Simulation summary

* H-terminated Si(001)-2×1 (except at the reaction site), reaction SiF4(g) → SiF3* + F* (dissociative adsorption) at the two atoms of one dimer (bare Si and bare Si), slab area 2.36 nm² per cell: transition-state theory on rev-vdW-DF2//r²SCAN+rVV10 (remark: r2SCAN+rVV10 missed its lab check on barriers) log10 of the reaction rate per free site (s⁻¹) from the gas phase at 1 Torr and 400 °C 1.5, log10 of the reaction rate per free site (s⁻¹) from the gas phase at 1 Torr and 600 °C 1.7, log10 of the reaction rate per free site (s⁻¹) from the gas phase at 1 Torr and 800 °C 1.9, log10 of the reaction rate per free site (s⁻¹) from the gas phase at 1 Torr and 1000 °C 2.1, log10(k/s⁻¹) from the adsorbed state at 400 °C 10.0, log10(k/s⁻¹) from the adsorbed state at 600 °C 10.4
* OH-terminated α-quartz SiO₂(0001) (geminal silanols, 9.7 OH/nm²), etch step (*O)2SiF2 + Cl2(g) → (*O)SiClF2 + *OCl (Cl2 breaking the Si-O back bond), supercell cross-section 1.44 nm²: transition-state theory on RPBE//r²SCAN+rVV10 (remark: r2SCAN+rVV10 missed its lab check on barriers; a lower path may exist) log10 of the reaction rate per free site in s⁻¹ from the gas phase at 1 Torr and 25 °C -49.8, log10 of the reaction rate per free site in s⁻¹ from the gas phase at 1 Torr and 250 °C -27.7, log10 of the reaction rate per free site in s⁻¹ from the gas phase at 1 Torr and 600 °C -15.7